Calculated properties

At the DFT (r2SCAN) level, an O atom (bonded to 3 In at 2.10 to 2.13 Å) in amorphous In-Zn oxide (In:Zn = 5:1) (defect-free, quenched sample 6) (remark: such values missed their lab check; a learned potential made the glass) shows an oxygen-17 quadrupolar coupling C_Q of 4.28 MHz and an electric field gradient asymmetry parameter of 0.67. At the HSE06 on r2SCAN geometries level, an O atom (bonded to 2 Ga and 1 Zn; 3.32 Å from the defect) at an O vacancy with one H 2.5 Å away (charge -1; as H on metal; the missing O was bonded to 1 Ga and 3 Zn; the metals nearest to the vacant site are Ga at 1.6 Å, Zn at 1.6 Å, Zn at 1.7 Å, Zn at 2.5 Å and Ga at 3.2 Å) in amorphous gallium-zinc oxide (1:5 Ga:Zn) (remark: such values missed their lab check; a learned potential made the glass; metals trap two of the electrons, and in HSE06 such forms are almost never as stable as charge +1) shows an oxygen-17 quadrupolar coupling C_Q of 5.16 MHz. According to DFT (r2SCAN), an O atom (bonded to 1 In, 1 Ga and 2 Zn; 3.20 Å from the defect) at an O vacancy with one H 3.9 Å away (charge -1; as H on metal; the missing O was bonded to 1 In, 2 Ga and 1 Zn; the metals nearest to the vacant site are Zn at 1.5 Å, Ga at 1.8 Å, Ga at 2.1 Å, Zn at 2.6 Å and In at 3.6 Å) in a-In–Ga–Zn–O with cation ratio In:Ga:Zn = 2:3:1 (remark: such values missed their lab check; a learned potential made the glass; metals trap two of the electrons, and in HSE06 such forms are almost never as stable as charge +1) has an oxygen-17 quadrupolar coupling C_Q of 4.57 MHz and an electric field gradient asymmetry parameter of 0.73. At the HSE06 on r2SCAN geometries level, an O atom (bonded to 3 In and 1 Zn at 1.99 to 2.29 Å) in a-In–Ga–Zn–O with cation ratio In:Ga:Zn = 10:1:1 (defect-free, quenched sample 6) (remark: such values missed their lab check; a learned potential made the glass) shows an oxygen-17 quadrupolar coupling C_Q of 2.25 MHz. At the DFT (r2SCAN) level, an O atom (bonded to 4 Zn at 1.93 to 2.07 Å) in amorphous In-Zn oxide (In:Zn = 1:3) (defect-free, quenched sample 7) (remark: such values missed their lab check; a learned potential made the glass) shows an oxygen-17 quadrupolar coupling C_Q of -1.39 MHz and an electric field gradient asymmetry parameter of 0.49. According to HSE06 on r2SCAN geometries, an O atom (bonded to 1 Ga and 2 Zn at 1.83 to 1.96 Å) (the lower in coupling of 2 such) in amorphous gallium-zinc oxide (1:2 Ga:Zn) (defect-free, quenched sample 7) (remark: such values missed their lab check; a learned potential made the glass; the sign means little, as η is near 1) has an oxygen-17 quadrupolar coupling C_Q of -3.93 MHz. At the LAK on r2SCAN geometries level, an O atom (bonded to 2 In and 2 Ga; 2.79 Å from the defect) at interstitial H (charge +1; as a hydroxyl; nearest metals Ga at 2.3 Å, Ga at 2.5 Å, Ga at 2.6 Å, In at 2.8 Å and In at 2.9 Å) in amorphous indium-gallium oxide (1:2 In:Ga) (remark: such values missed their lab check; a learned potential made the glass) shows an oxygen-17 quadrupolar coupling C_Q of -3.02 MHz. According to LAK on r2SCAN geometries, an O atom (bonded to 1 In and 3 Zn; 3.41 Å from the defect) at interstitial H (charge -1; as H on metal; nearest metals Zn at 1.7 Å, In at 1.9 Å, In at 2.7 Å, In at 3.1 Å and In at 3.2 Å) in amorphous In-Zn oxide (In:Zn = 2:1) (remark: such values missed their lab check; a learned potential made the glass; usually not the lowest form at this charge) has an oxygen-17 quadrupolar coupling C_Q of 1.89 MHz. At the LAK on r2SCAN geometries level, an O atom (bonded to 1 Ga and 3 Zn; 3.43 Å from the defect) at interstitial H (charge -1; as a hydroxyl; nearest metals Ga at 2.3 Å, Zn at 2.3 Å, Zn at 2.6 Å, Zn at 2.7 Å and Zn at 2.8 Å) in a-In–Ga–Zn–O with cation ratio In:Ga:Zn = 1:3:6 (remark: such values missed their lab check; a learned potential made the glass; metals trap two of the electrons, and in HSE06 such forms are almost never as stable as charge +1) shows an oxygen-17 quadrupolar coupling C_Q of 2.42 MHz. At the HSE06 on r2SCAN geometries level, an O atom (bonded to 3 In and 1 Ga at 2.02 to 2.64 Å) in amorphous indium-gallium oxide (3:1 In:Ga) (defect-free, quenched sample 5) (remark: such values missed their lab check; a learned potential made the glass) shows an oxygen-17 quadrupolar coupling C_Q of 2.78 MHz. At the DFT (r2SCAN) level, an O atom (bonded to 3 Ga at 1.84 to 1.92 Å) in Ga₂O₃ in the amorphous phase (defect-free, quenched sample 5) (remark: such values missed their lab check; a learned potential made the glass) shows an oxygen-17 quadrupolar coupling C_Q of 6.45 MHz and an electric field gradient asymmetry parameter of 0.12. At the DFT (r2SCAN) level, an O atom (bonded to 2 Ga and 2 Zn; to 2 Ga and 1 Zn without the defect; 2.66 Å from the defect) at an O vacancy holding two H (charge 0; as two H on metals; the missing O was bonded to 2 Ga and 1 Zn; nearest metals Ga at 1.8 Å, Ga at 2.1 Å, Zn at 2.1 Å, Ga at 3.5 Å and Zn at 3.7 Å) in amorphous gallium-zinc oxide (1:1 Ga:Zn) (remark: such values missed their lab check; a learned potential made the glass; the sign means little, as η is near 1) shows an oxygen-17 quadrupolar coupling C_Q of 2.73 MHz and an electric field gradient asymmetry parameter of 0.91. According to HSE06 on r2SCAN geometries, an O atom (bonded to 3 Ga at 1.87 to 1.88 Å) in amorphous gallium-zinc oxide (2:1 Ga:Zn) (defect-free, quenched sample 3) (remark: such values missed their lab check; a learned potential made the glass) has an oxygen-17 quadrupolar coupling C_Q of 5.42 MHz. According to HSE06 on r2SCAN geometries, an O atom (bonded to 4 In at 2.10 to 2.29 Å) in a-In–Ga–Zn–O with cation ratio In:Ga:Zn = 3:1:1 (defect-free, quenched sample 6) (remark: such values missed their lab check; a learned potential made the glass) has an oxygen-17 quadrupolar coupling C_Q of 2.32 MHz. At the LAK on r2SCAN geometries level, an O atom (bonded to 3 Ga; 2.96 Å from the defect) at interstitial H (charge -1; as H on metal; nearest metals Ga at 1.6 Å, In at 2.3 Å, Ga at 3.0 Å, In at 3.1 Å and Ga at 3.2 Å) in amorphous indium-gallium oxide (1:5 In:Ga) (remark: such values missed their lab check; a learned potential made the glass; usually not the lowest form at this charge) shows an oxygen-17 quadrupolar coupling C_Q of 4.83 MHz. At the LAK on r2SCAN geometries level, an O atom (bonded to 1 In and 3 Zn; 2.74 Å from the defect) at an O vacancy holding one H (charge -1; as H on metal; the missing O was bonded to 4 Zn; nearest metals Zn at 1.8 Å, Zn at 1.8 Å, Zn at 2.0 Å, Zn at 2.1 Å and Zn at 2.9 Å) in amorphous indium-zinc oxide (1:2 In:Zn) (remark: such values missed their lab check; a learned potential made the glass; it may ionize in a larger cell; metals trap two of the electrons, and in HSE06 such forms are almost never as stable as charge +1) shows an oxygen-17 quadrupolar coupling C_Q of 1.31 MHz. According to DFT (r2SCAN), an O atom (bonded to 3 In; to 4 In without the defect; 2.04 Å from the defect) at interstitial H (charge -1; as a hydroxyl; nearest metals In at 2.5 Å, In at 2.6 Å, In at 2.6 Å, In at 2.7 Å and In at 3.0 Å) in In₂O₃ in the amorphous phase (remark: such values missed their lab check; a learned potential made the glass; it may ionize in a larger cell; metals trap two of the electrons, and in HSE06 such forms are almost never as stable as charge +1; includes a lasting rearrangement of the glass; the sign means little, as η is near 1) has an oxygen-17 quadrupolar coupling C_Q of 4.16 MHz and an electric field gradient asymmetry parameter of 0.97. According to HSE06 on r2SCAN geometries, an O atom (bonded to 3 In and 1 Ga at 2.01 to 2.22 Å) in amorphous indium-gallium oxide (2:1 In:Ga) (defect-free, quenched sample 8) (remark: such values missed their lab check; a learned potential made the glass) has an oxygen-17 quadrupolar coupling C_Q of -2.12 MHz. According to LAK on r2SCAN geometries, an O atom (bonded to 4 In; 3.36 Å from the defect) at interstitial H (charge +1; as a hydroxyl; nearest metals In at 2.5 Å, In at 2.5 Å, In at 2.6 Å, In at 3.1 Å and Ga at 3.3 Å) in a-In–Ga–Zn–O with cation ratio In:Ga:Zn = 3:2:1 (remark: such values missed their lab check; a learned potential made the glass) has an oxygen-17 quadrupolar coupling C_Q of 1.98 MHz. According to HSE06 on r2SCAN geometries, an O atom (bonded to 1 In and 2 Ga; 3.31 Å from the defect) at interstitial H (charge -1; as a hydroxyl; nearest metals Zn at 2.3 Å, Zn at 2.4 Å, Ga at 2.7 Å, Zn at 2.9 Å and Ga at 3.0 Å) in a-In–Ga–Zn–O with cation ratio In:Ga:Zn = 2:1:3 (remark: such values missed their lab check; a learned potential made the glass; it may ionize in a larger cell; metals trap two of the electrons, and in HSE06 such forms are almost never as stable as charge +1) has an oxygen-17 quadrupolar coupling C_Q of 5.06 MHz. At the LAK on r2SCAN geometries level, an O atom (bonded to 1 In, 2 Ga and 1 Zn; 2.53 Å from the defect) at an O vacancy with one H 4.0 Å away (charge +1; as H on metal; the missing O was bonded to 1 In and 2 Zn; the metals nearest to the vacant site are Zn at 1.8 Å, In at 2.2 Å, Zn at 2.3 Å, In at 2.8 Å and Ga at 3.1 Å) in amorphous InGaZnO4 (cooled at 270 K/ps) (remark: such values missed their lab check; a learned potential made the glass; includes a lasting rearrangement of the glass) shows an oxygen-17 quadrupolar coupling C_Q of 1.71 MHz. According to DFT (r2SCAN), an O atom (bonded to 2 In and 2 Zn; 3.33 Å from the defect) at an O vacancy (charge +2; the missing O was bonded to 2 In and 2 Zn; nearest metals Zn at 2.4 Å, In at 2.5 Å, Zn at 2.7 Å, In at 2.8 Å and Zn at 2.9 Å) in amorphous indium-zinc oxide (1:1 In:Zn) (remark: such values missed their lab check; a learned potential made the glass) has an oxygen-17 quadrupolar coupling C_Q of -2.52 MHz and an electric field gradient asymmetry parameter of 0.60. At the HSE06 on r2SCAN geometries level, an O atom (bonded to 2 Ga; 2.71 Å from the defect) at an O vacancy (charge 0; the missing O was bonded to 3 Ga; nearest metals Ga at 1.4 Å, Ga at 1.6 Å, Ga at 2.0 Å, Ga at 2.8 Å and Zn at 3.1 Å) in amorphous gallium-zinc oxide (5:1 Ga:Zn) (remark: such values missed their lab check; a learned potential made the glass; the sign means little, as η is near 1) shows an oxygen-17 quadrupolar coupling C_Q of -4.55 MHz. According to DFT (r2SCAN), an O atom (bonded to 1 In and 3 Zn; 2.81 Å from the defect) at interstitial H (charge +1; as a hydroxyl; nearest metals Zn at 2.4 Å, Zn at 2.4 Å, Zn at 2.4 Å, Zn at 2.6 Å and In at 2.7 Å) in a-In–Ga–Zn–O with cation ratio In:Ga:Zn = 1:1:4 (remark: such values missed their lab check; a learned potential made the glass; includes a lasting rearrangement of the glass) has an oxygen-17 quadrupolar coupling C_Q of 3.25 MHz and an electric field gradient asymmetry parameter of 0.53.